{"compound": "B2NP", "space_group": "R3m, No. 160", "system": "(11-20)-plane biaxial strain: +0.8%", "method": "PET-MAD-S 1.6 (machine-learned potential)", "lowest Γ-point phonon frequency excluding acoustic modes (imaginary reported as negative) [1/cm]": 309.6}